First-principles data

r²SCAN+rVV10 on r²SCAN geometries run on Ir (space group Fm-3m), cleavage through a sheet of Au on Ir sites in the (111) plane, 3.91 Au per nm² or 1 per 4 primitive cells of the plane, neutral cell, cut between atomic planes 2.22 Å apart (remark: the same calculation in r2SCAN missed its lab check) finished: E_seg per Au atom (bulk → relaxed cleavage surface, negative values weaken cohesion) = -1.45 eV, change in relaxed work of separation ΔW_sep/W_sep,0 relative to the pure crystal = -15.4 %